Simulation summary

Within r2SCAN, Cu on Rh's site at the coherent twin boundary on (111) in Rh (Fm-3m) (remark: this method missed its lab check) is found to have a Δγ per 1% of sites (dilute random solution estimate) of -2.6 mJ/m².
gaseous ScCl2(SMe) (name: dichloro(methanethiolato)scandium) was studied in ωB97M-V//ωB97X-D3(BJ), where its S 3p character of the vertically ionized orbital equals 80 %, its Sc 3d character of the vertically ionized orbital equals 10 %, its H 1s character of the vertically ionized orbital equals 5 % and its hole-orbital RMS radius (vertical ionisation) equals 1.5 angstrom.
Within rev-vdW-DF2, CNH2 on Si-terminated RhSi(011) (MnP prototype, axes b < a < c) is found to have a minimum bond length from adsorbed-species carbon to surface silicon of 1.84 angstrom, a minimum bond length from adsorbed-species carbon to surface rhodium of 2.00 angstrom, a C-N bond length of the adsorbed species of 1.31 angstrom and a N-H bond length of the adsorbed species of 1.02 angstrom.
The reaction [C5H7O2]* + Ru(tmm)(CO)3 → [C5H7O2]Ru(tmm)(CO)2* + CO (Ru(tmm)(CO)3 = tricarbonyl(trimethylenemethane)ruthenium) at a full inhibitor layer of acetylacetone (enol) (bound by Hacac + OH* → C5H7O2* + H2O; 3.3 per nm²), less one molecule per cell, on amorphous HfO2 surface with an OH density of 6.7 nm⁻² (10 Pa gas pressure, 1.19 nm² cell) was studied in transition-state theory on optB88-vdW//r2SCAN+rVV10 (remark: not checked against measurements; one patch of a glass that a learned potential made; with estimated vibrations), where its E_A (Arrhenius) for volatile product desorption at 250 °C equals 0.17 eV and its log10 k_des (k_des in s⁻¹) for the gaseous product at 250 °C equals 12.3.
Within r2SCAN molecular dynamics, a primary knock-on germanium atom in ordered Si0.5Ge0.5 (F-43m, no. 216) ([0.17 -1 0.01] recoil in a 144-atom cell at 0 K, 4-fold Si coordination, launched 48° from the vector to a bonded neighbour, initial line of flight passing 1.6 Å from the Si atom 4.3 Å ahead) (remark: not checked against measurements; from the kinematics of one head-on collision with a free atom) is found to have a threshold Xe ion energy for any lasting displacement damage of 19.6 eV and a knock-on threshold E_th (incident electron energy, any stable defect) of 422 keV.
Within detailed balance with unit sticking on r2SCAN+rVV10//rev-vdW-DF2, SiCl2(ads) on Mo(110) (remark: the same calculation in rev-vdW-DF2 missed its lab check on binding energies) is found to have a desorption rate constant at 200 °C, log10(k/s⁻¹) of -19.3, a desorption rate constant at 300 °C, log10(k/s⁻¹) of -13.1 and a desorption rate constant at 400 °C, log10(k/s⁻¹) of -8.7.
Within HISS, the N_O defect in a-In-Zn-O (In/Zn = 5/1) (at the position of a host O atom formerly bound to In (2.06 Å), In (2.13 Å) and In (2.24 Å)) (remark: a learned potential made the glass; not checked against measurements, and a related check on crystals missed; a single hole may be bound too weakly; one site in one model; includes a lasting rearrangement of the glass) is found to have a donor ionization energy (0/+) of 0.33 eV and an E(0/+) - E_VBM of 2.49 eV.
An O interstitial in cristobalite-like germanium diselenide (I-42d, no. 122) was studied in r2SCAN+rVV10 (remark: the guest may have taken a host atom's site), where its Bader charge on O for defect charge state q = 0 equals -1.23 e.
The etch step (*Si)(*SiH)SiCl2 + HCl(g) → (*Si)SiCl3 + *SiH2 (HCl breaking the Si-Si chain bond; once the site has reacted with 1 HCl) on (110)-oriented silicon in which every top surface atom carries one H atom (simulation box with 1.25 nm² in-plane area) was studied in HSE06-D3(BJ)//r2SCAN+rVV10 (remark: not checked against measurements), where its adsorption energy of the pre-reaction complex (negative if exothermic) equals -0.22 eV and its reaction energy ΔE_r (product relative to isolated reactants) equals 0.44 eV.
Within CCSD(T)//ωB97X-D3(BJ), the gas-phase dissociation OEt → HCHO + CH3 (parent molecule: ethoxyl radical) (remark: not checked against measurements; a structure keeps a stray imaginary mode) is found to have a bond cleavage energy at 0 K of 0.46 eV.
Within rev-vdW-DF2 on r2SCAN+rVV10 geometries, a single N atom on a freestanding h-BN monolayer with one B vacancy (remark: r2SCAN+rVV10 missed the one such barrier measured; only between two bound sites, not for getting free; leaving the opening costs more; changing places with one of the sheet's atoms may be far easier; partly strain, at r2SCAN+rVV10's lattice constant) is found to have a barrier height for translocation through the sheet starting from where it lands of 0.67 eV.
Within RPBE on rescaled rev-vdW-DF2 geometries, substitutional Mg at a top-layer Si site of the Si-terminated NiSi2(111) surface (remark: the same calculation in rev-vdW-DF2 missed its lab check on pure metals) is found to have a substitution energy of Mg for Si relative to bulk Mg and bulk Si of -0.32 eV and a segregation energy relative to the equivalent site 4.6 Å below the surface (negative if this site is favored) of -0.07 eV.
Within RPBE on r2SCAN+rVV10 geometries, one Hf atom on free-standing monolayer graphene with a V2 defect singly H-terminated at all 4 rim sites (remark: the same calculation in r2SCAN+rVV10 missed its lab check; a lower state that displaces an atom of the sheet isn't counted) is found to have a binding energy at the most stable site, relative to the free atom (positive = bound) of 2.85 eV and an energy of the lowest-energy site referenced to the adatom on the pristine sheet of -1.96 eV.
Within ωB97M-V//ωB97X-D3(BJ), the encounter complex of HfI4 and SiH3OSiOSiH3 on the gas-phase pathway to Hf(SiI(OSiH3)2)I3 (singlet; second reactant: a molecular model of a twofold Si, which is a silylene; surface modeled: silica) (remark: not checked against measurements) is found to have a ΔH_298 with respect to the isolated reactants of -63.5 kJ/mol.
Al8 Mo3 (C2/m, no. 12) (stoichiometric composition, β = 101°) was studied in RPBE + transition-state theory with r2SCAN vibrations (remark: the same calculation in r2SCAN missed its lab check on diffusion in compounds; a lower path may exist), where its activation energy for net-transport (not tracer) diffusion of Mo along the a axis at 300 °C equals 4.66 eV, its base-10 logarithm of the net-transport diffusion coefficient of molybdenum along [100], as distinct from its tracer value, in cm²/s at 100 °C equals -62.0, its base-10 logarithm of the net-transport diffusion coefficient of molybdenum along [100], as distinct from its tracer value, in cm²/s at 300 °C equals -40.0 and its base-10 logarithm of the net-transport diffusion coefficient of molybdenum along [100], as distinct from its tracer value, in cm²/s at 400 °C equals -33.9.
A C atom (bonded to H and 2 C; the 2nd highest in binding energy of 3 such) of gaseous ethylbenzene (PhEt) (isolated molecule) was studied in r2SCAN+rVV10, where its bonded C–H distance equals 1.08 angstrom and its carbon–carbon bond length equals 1.39 angstrom.